SevenNet-0 (machine-learned potential) gives PbSi2N4 (I-42d) a formation energy of -0.29 eV/atom. PBEsol predicts that Cu₄ScGa₃O₈ (P3̄m1, No. 164) has a formation energy of -1.64 eV/atom. LDA gives ordered In₀.₂Al₀.₈As₀.₈Sb₀.₂ (Imm2, No. 44) (+1.2% [100] uniaxial strain) a longest distance from Al to its first shell of neighbours of 2.617 Å and a mean transverse strain of -0.326 %. LDA gives AgSb2Au (Cmmm) a longest distance from Sb to its first shell of neighbours of 3.215 Å.